Computed values

- Rb2LaBiTe4 (space group P2/m): PBEsol atomic volume 38.8 Å³/atom
- orthorhombic Mg5Pt3 (space group Cmmm, #65): r²SCAN+SOC D(E) averaged from about 0.2 eV below to about 0.2 eV above E_F 0.289 states/eV per atom
- tetragonal Li2AgSbS4 (space group I-42m, #121): optPBE-vdW atomic volume 22.9 Å³/atom
- monoclinic In2AlGaN3Sb (space group Cm, #8): HSE06 (remark: without LO-TO splitting) highest optical phonon frequency at Γ 809 cm-1
- triclinic HfSe2BrCl (space group P1, #1): vdW-DF-cx (remark: doubtful: it includes the strain energy of another functional's geometry) formation energy -1.30 eV atom⁻¹
- tetragonal SrZrN2 (space group P4/nmm, #129): PET-OMat-S (machine-learned potential) (remark: without LO-TO splitting) highest optical phonon frequency at Γ 720 cm-1
- trigonal ZrTaSnS6 (space group P3m1, #156): rVV10 lowest optical phonon frequency at Γ (imaginary shown as negative) 23.36 cm-1
- wurtzite-kesterite Ag2ZnSiS4: PET-OMAD-S+D3(BJ) (machine-learned potential) atomic volume 19.6 Å³/atom
- rhombohedral KNCO (space group R3m, #160): PBE0 theoretical bandgap energy 6.54 eV
- orthorhombic Ba2Au4ZnGaIn2 (space group C222, #21): PET-MAD-S 1.6 (machine-learned potential) incompressibility 62 GPa
- monoclinic Sr2AgCuO4 (space group C2/m, #12): PBEsol unit-cell parameter a 7.329 Å, lattice parameter b 8.924 Å, c 3.509 Å, D_calc 5.944 g/cm^3, average nearest-neighbour interatomic distance 2.047 Å, lattice angle β of the conventional cell 90.67 degrees
- ScAl3N4 (space group P3m1), -0.5% biaxial strain in the (0001) plane: r²SCAN+rVV10 atomic volume 11.3 Å³/atom